Q: What does r²SCAN on HSE06 geometries give for an interstitial C atom (C_i) in monoclinic Ga2O3 (charge +1, spin 1/2, about C1 symmetry, nucleus: Ga with 6 O at 1.91 to 2.10 Å, 2.76 Å from the atom with the most spin) (remark: this charge is never the stable one)?
A: The ⁶⁹Ga quadrupole coupling constant is 14.2 MHz and the site spin magnetisation (Voronoi-cell integration) is 0.008 electrons.

Task: estimate the r²SCAN + T-matrix and Boltzmann transport result for a Sb atom occupying a Zn lattice site (Sb_Zn) in ZnTe (F-43m, #216) (defect charge +1, carrier-phonon scattering not included) (remark: this method missed its lab check on dopants that give free carriers; the defect's scattering is probably a little low).
Answer: defect concentration giving ΔκL/κL,0 = −10% at room temperature 1.2e+18 per cm³ and defect concentration giving ΔκL/κL,0 = −50% at room temperature 4.9e+19 per cm³

Q: What does harmonic transition-state theory on rev-vdW-DF2 give for RhF6* → RhF5* + F* (MnP-type RhSi(011), b < a < c, Si-terminated, precovered with 12.6 Si nm⁻²) (cell cross-section 1.58 nm^2) (remark: this method missed its lab check on clean surfaces' barriers; the surface itself rearranges; the layer rearranges into a higher form than its reference, and a lower one may exist; an adsorbed state may be short-lived; it may split as it lands; the search may have missed a lower arrangement of the layer; no saddle was found on the path; may be too fast, as any rise to the separated fragments isn't counted; further bonds break past the saddle)?
A: The lg(k_fwd/s⁻¹) at 200 °C is 13.0, the lg(k_fwd/s⁻¹) at 300 °C is 13.0 and the lg(k_fwd/s⁻¹) at 400 °C is 13.1.

Task: estimate the r2SCAN result for H_O in a-SnZnO (Sn:Zn = 1:1) (H sitting 1.73 Å from the Sn it is bonded to, first O neighbour of H at 2.91 Å, defect in the -1 charge state) (remark: a learned potential made the glass; this method's wavenumbers just missed their lab check).
Answer: highest harmonic vibrational frequency of H 1797 cm⁻¹ and Bader charge on H -0.38 e

Q: What does HSE06 ΔSCF give for a Ge atom (bonded to 2 Si at 2.40 to 2.41 Å and 1 Ge at 2.58 Å; 2.0 Å from the defect's centre; 8.1 Å into the Si0.75Ge0.25 from the other interface) at a Si vacancy (charge 0; 8.9 Å into the Si0.75Ge0.25 from the interface) in a stack of SiO2/Si0.75Ge0.25(001) system with the in-plane lattice parameter fixed to that of Si (remark: atoms' shifts narrowly missed their lab check; one small model of the interface; the alloy is an ordered stand-in)?
A: The XPS binding-energy shift of Ge 2p from the same atom's defect-free value is 0.09 eV.

Q: What does binary-encounter-Bethe (BEB) theory on G0W0 levels//ωB97X-D3(BJ) give for gaseous SnCl2(NH2)2 (name: diamidodichlorotin) (remark: not checked against measurements)?
A: The peak position of the electron-impact ionization cross section is 70 eV.

Task: estimate the BEEF-vdW on rev-vdW-DF2 geometries result for an ordered monolayer of the thiol C11H22S (R-SH → RS* + ½ H2, R = undec-10-enyl) on bare NiAl(110) (remark: not checked against measurements; a small difference, which magnifies errors).
Answer: reaction energy ΔEr per molecule inserted into the monolayer (from 3.46 to 4.33 molecules/nm², negative if downhill) -1.0 eV

Q: What does DD-PBE0 on HSE06 geometries give for a N–Ca defect pair (N_O–Ca_Al) in corundum (Al2O3) (charge +1, spin 1/2, about C1 symmetry, nucleus: O with 3 Al at 1.85 to 2.13 Å, 2.18 Å from the atom with the most spin) (remark: this charge is never the stable one)?
A: The a_iso(¹⁷O) is -102 MHz, the ¹⁷O anisotropic hfi parameter (A∥ − a)/2 is -41.3 MHz, the CQ(¹⁷O) is 3.52 MHz and the site spin magnetisation (Voronoi-cell integration) is 0.242 electrons.

Q: What does r²SCAN+rVV10//rev-vdW-DF2 give for SiH3SiH2 adsorbed on Ir(111) precovered with 2.5 Me-amd per nm² (1.61 nm² cell, Me-amd: N,N'-dimethylacetamidinate) (remark: the same calculation in rev-vdW-DF2 missed its lab check on clean surfaces; a bond is so stretched that an adsorbate may be little more than its pieces)?
A: The formation energy relative to SiH4(g) and H2(g) is -2.26 eV.

Q: What does r²SCAN+rVV10 give for the reaction Zr-O + HBr → Zr-Br + H-O of one molecule with one Zr-O bond in glassy ZrO2 (for one 1.96 Å Zr–O bond chosen for its low-energy transition state, attacked Zr coordinated by 6 O, leaving O by 2 Zr, Zr–O–Zr angle 146°) (remark: this method missed its lab check on reaction energies; a learned potential made the glass; other bonds change too; the search is unsure in glasses with a metal)?
A: The energy of the product minus that of the free molecule plus the empty glass is 0.04 eV.

Q: What does PBEsol (partly with r²SCAN force constants) + T-matrix and Boltzmann transport give for a B atom occupying an In lattice site (B_In) in bixbyite In2O3 (In site of C2 symmetry, charge state +3, 1 unpaired electrons, B displaced off the site, carrier scattering excluded, 1×10^20 cm^-3 defects) (remark: the same calculation in r2SCAN missed its lab check on dopants that give free carriers; the defect's scattering is probably a little low; leaves out scattering by the defect's spin or reorientation; rough, as an atom is too loosely held to be harmonic)?
A: The κph at T = 200 K is 12.4 W/(m K), the κph at T = 400 K is 6.79 W/(m K) and the κph at T = 600 K is 4.94 W/(m K).

Q: What does r²SCAN-D4//ωB97X-D3(BJ) give for the gas-phase ligand exchange Ta(CH3O)2(CH3)3 + Al(CH3)3 → Ta(CH3O)(CH3)4 + Al(CH3O)(CH3)2 (remark: not checked against measurements)?
A: The enthalpy change of the reaction at 298 K is 61.9 kJ mol⁻¹.

Q: What does HSE06 give for vacant Ga site near the interface of pseudomorphic Al0.5Ga0.5N on GaN(0001) (interface 2: N-polar GaN(000-1) against Al0.5Ga0.5N, site 4.2 Å into GaN with 4 N neighbours) (remark: one site in one model; the defect moves or rebonds away from this site; this method missed its lab check)?
A: The effective correlation energy U_eff at charge state +3 is 0.77 eV.

Task: estimate the harmonic transition-state theory on optB88-vdW//rev-vdW-DF2 result for the reaction SiHF2* → SiHF* + F* on Pt(111) (remark: the same calculation in rev-vdW-DF2 missed its lab check on barriers).
Answer: lg(k_fwd/s⁻¹) at 200 °C -5.6, lg(k_fwd/s⁻¹) at 300 °C -2.4, lg(k_fwd/s⁻¹) at 400 °C -0.2 and log10 of the reverse rate constant in s⁻¹ at 300 °C, per site at unit coverages 10.9

Q: What does r²SCAN on r²SCAN+rVV10 geometries give for a surface Ti atom (bonded to 8 Si, and to Br of the adsorbate; 0.1 Å above the adsorbate-free surface's top heavy atom; one of 2 alike) beside reacted Br2 (split into 2 × Br (on Ti)) on bare, unpassivated (001) surface of the C54 polymorph of TiSi2 (at a coverage of 0.64/nm²) (remark: the thin slab distorts; the surface is metastable, as it has a lower form; other products may be lower)?
A: The ground-state Bader charge of Ti is 1.36 e and the net Bader charge of the core-ionized titanium atom, core-hole charge included is 0.95 e.

Q: What does PBEsol ΔSCF on HSE06 geometries give for an O atom (bonded to 1 Si at 1.58 Å and 1 Ga at 1.79 Å with an angle of 124°; 4.6 Å from the defect's centre; 0.6 Å into the amorphous SiO2 from the interface) at an O vacancy (charge 0; 1.4 Å into the amorphous SiO2 from the interface) in a stack of SiO2/GaN(1-100) (remark: atoms' shifts narrowly missed their lab check; one small model of the interface)?
A: The XPS binding-energy shift of O 1s from the same atom's defect-free value is -0.07 eV, the contribution of initial-state effects to the oxygen 1s XPS shift compared with the same atom without the defect is -0.05 eV and the core-hole screening contribution to the O 1s shift with respect to the same atom in the absence of the defect is -0.02 eV.

Task: estimate the transition-state theory on PBEsol result for an individual Co adatom at the Ti(0001) B-step with triangular microfacets (remark: the same calculation in r2SCAN+rVV10 missed its lab check on barriers; the prefactor is assumed, and may be tenfold off).
Answer: per-path rate constant for hopping along the foot of the step at 25 °C 8.1e+09 s⁻¹, per-path rate constant for hopping along the foot of the step at 100 °C 2.7e+10 s⁻¹ and per-path rate constant for hopping along the foot of the step at 250 °C 1e+11 s⁻¹

Task: estimate the r²SCAN on HSE06 geometries result for a N atom occupying an O lattice site (N_O) in ZrSiO4 (I4_1/amd, #141) (charge +3, spin 1, about C1 symmetry, nucleus: N with 1 O at 1.29 Å and 2 Zr at 2.54 to 2.89 Å, part of the defect and with the most spin) (remark: this charge is never the stable one; a lower, rearranged state exists; in a test radical the isotropic part was over 25% off the all-electron value).
Answer: ¹⁴N Fermi contact hyperfine constant 51.5 MHz and dipolar hyperfine coupling T of ¹⁴N (A∥ = A_iso + 2T) -21.9 MHz

Q: What does PBEsol give for a lone Pt atom adsorbed on Mo(110) with both in-plane lattice constants expanded by 3% (remark: the same calculation in r2SCAN+rVV10 missed its lab check on metal adatoms)?
A: The energy of adsorption from the free atom (negative for stable adsorption) is -6.978 eV.

Task: estimate the r²SCAN+rVV10 result for the reaction Si-Si + HBr → Si-Br + H-Si of one molecule with one Si-Si bond in Si40O70 model of amorphous SiOₓ with x = 1.75 (IS with molecule adjacent, typical 2.38 Å Si–Si bond with attacked Si (3 O, 1 Si) and leaving Si (3 O, 1 Si, angles to the bond 107°, 108°, 118°)) (remark: the glass is a bond-switching model).
Answer: Si–Si distance between the attacked center and the leaving atom 2.40 Å, internuclear distance r between the attacked silicon and the bromine of the attacking molecule 3.79 Å, Br(molecule)–H(transferred) distance 1.45 Å and distance of the transferred hydrogen atom from the leaving silicon atom 5.38 Å

Q: What does HISS give for a Si vacancy near the SiO2/Si(111) interface (0.7 Å into the Si from interface 2, at a site bonded to 1 O + 3 Si, Fermi level at the VBM of Si, against Si) (remark: one site in one model; not checked against measurements)?
A: The formation energy for a defect charge of +1 is 3.72 eV, the formation energy for a defect charge of -1 is 5.00 eV and the formation energy for a defect charge of -2 is 6.80 eV.

Task: estimate the r²SCAN+rVV10 result for PbTiO3 with the perovskite structure ((111) film, 0% epitaxial strain, Cm phase) (remark: not checked against measurements).
Answer: effective CN of Ti atoms 5.1, largest deviation of Ti from its ideal lattice site 0.27 Å and largest deviation of O from its ideal lattice site 0.02 Å

Task: estimate the BEEF-vdW on rescaled rev-vdW-DF2 geometries result for Mg in place of one Ru atom in the top plane of the Ru(10-11) surface (remark: the same calculation in rev-vdW-DF2 missed its lab check on pure metals).
Answer: formation energy of substitutional Mg on the Ru site (referenced to the elemental solids) -1.01 eV and energy change on moving the impurity to this site from an equivalent site 4.4 Å below the surface -1.55 eV

Task: estimate the r²SCAN+rVV10 result for the short-circuited Rh/PbZr0.5Ti0.5O3/Rh heterostructure (tetragonal P4mm film, all layers (001)-oriented) (17 cation planes thick, ending in (Zr,Ti)O2, ordered alloy, fcc Rh strained to fit the film, abrupt single-domain model, at the interface that the polarization points toward) (remark: not checked against measurements; the electrode is strained by up to 6.0%).
Answer: 2D density of Ti(film)···Rh(electrode) close contacts 12.6 per nm², minimum Ti(film)–Rh(electrode) interatomic distance d_min 2.65 Å and mean contact distance d(Ti_film–Rh_electrode) 2.79 Å

Task: estimate the rev-vdW-DF2 result for the reaction Mo(C6H6)* → Mo(cyclo[CCHCHCHCHCH])* + H* on Mo/Si-terminated tetragonal MoSi2(110).
Answer: C–H distance in the transition state, breaking bond 1.71 Å, magnitude of the TS imaginary frequency with the slab atoms held fixed 891 cm⁻¹, net atomic Bader charges summed over the adsorbate in the transition state -0.23 e and ZPE(TS) − ZPE(reactant state) -0.17 eV

Task: estimate the r²SCAN on r²SCAN+rVV10 geometries result for a surface O atom (bonded to H and Si, and to Al of the adsorbate; donating an H bond to Cl; 0.3 Å above the adsorbate-free surface's top heavy atom) beside intact adsorbed [AlMe2Cl]2 on α-cristobalite SiO2 (101) with silanol number αOH = 4.9 nm⁻² (single silanols) (at a coverage of 0.61/nm²) (remark: partly dissociated, with a bond stretched by over 18%).
Answer: ground-state Bader charge of O -1.58 e and net Bader charge of the core-ionized oxygen atom, core-hole charge included -0.94 e

Task: estimate the PBE0-D3(BJ)/SMD//B3LYP-D4 result for the splitting of WO2(OH)-OWO2OH (WO3 model cluster) at the W–O bond by H2O2 (its O–O bond remaining unbroken) under aqueous conditions (3 additional explicit water molecules, 1 M etchant, pathway in which the metal first binds the incoming group) (remark: this method missed its lab check; includes the metal's uptake of water; the metal may hold too few waters; forms with a further bridge, which can be much lower, were left out).
Answer: relative Gibbs energy of IM3 (bond unbroken, new non-aqua ligand on the metal center, separated reactants = 0, 25 °C) -40.2 kJ mol⁻¹, ΔG(TS4) vs. separated reactants (H transfer, 25 °C) 6.6 kJ mol⁻¹, Gibbs energy of the fourth intermediate relative to the separated reactants, with the bond whole and a new group other than water on the metal, 25 °C -21.1 kJ mol⁻¹, Gibbs free energy of the fifth transition state (W–O bond cleavage) relative to the separated reactants at 25 °C -6.2 kJ mol⁻¹ and ΔG(separated reactants → product complex) at 25 °C -17.5 kJ mol⁻¹

Q: What does ωB97M-V//r²SCAN+rVV10 give for Cl2 adsorbed on the clean p(2×2) Si0.5Ge0.5(100) surface with buckled dimers (coverage 0.82 per nm², reacted: split into 2 × Cl (on Si), 1 Cl-Cl bond opened) (remark: the same calculation in r2SCAN+rVV10 missed its lab check; one random arrangement of the alloy)?
A: The reactive adsorption energy from the gas (negative if exothermic) is -5.21 eV.

Task: estimate the ωB97M-V//ωB97X-D3(BJ) result for the gas-phase dissociative electron attachment e⁻ + Co(CO)(NO)(thf) → Co(NO)(thf)⁻ (as loosely held pieces) + CO (thf: tetrahydrofuran) (remark: not checked against measurements; spin-contaminated).
Answer: 0 K thermochemical threshold energy 1.02 eV

Task: estimate the r2SCAN result for an In atom (bonded to 5 O; 3.08 Å from the defect) at interstitial H (charge -1; as H on metal; nearest metals Zn at 1.7 Å, Ga at 1.9 Å, Ga at 2.8 Å, In at 2.8 Å and Zn at 2.9 Å) in amorphous In-Ga-Zn oxide (In:Ga:Zn = 1:3:6) (remark: not checked against measurements; a learned potential made the glass; usually not the lowest form at this charge; without the cell's charged background, about 0.2 eV higher per unit of positive charge; with the core hole its sign may differ).
Answer: In 1s binding energy shift in the initial-state approximation, relative to the In mean in the pristine film 0.05 eV and initial-state contribution to the In 1s binding energy shift, referenced to the same atom with no defect present 0.02 eV

Q: What does DD-r²SCAN give for Ag on Zn's site next to N on O's site in wurtzite ZnO (P63mc) (in its lowest form at each charge) (remark: its two charges lie on unlike sites or axes; not checked against measurements)?
A: The (2+/0) charge transition level above the VBM is 1.28 eV, the ∂(ε(+2/0) − E_VBM)/∂P is -48 meV/GPa and the pressure dependence of the (+2/0) level depth below EC, d(EC − ET)/dP is 64 meV/GPa.

Q: What does r2SCAN give for a Zn atom (bonded to 4 O; 3.48 Å from the defect) at interstitial H (charge -1; as H on metal; nearest metals Zn at 1.7 Å, In at 1.9 Å, Zn at 2.2 Å, Zn at 3.3 Å and Zn at 3.3 Å) in amorphous In-Ga-Zn-O (In:Ga:Zn = 5:1:6) (remark: not checked against measurements; a learned potential made the glass; usually not the lowest form at this charge; without the cell's charged background, about 0.2 eV higher per unit of positive charge; with the core hole its sign may differ)?
A: The Zn 1s binding energy shift in the initial-state approximation, relative to the Zn mean in the pristine film is -0.03 eV and the initial-state contribution to the Zn 1s binding energy shift, referenced to the same atom with no defect present is -0.23 eV.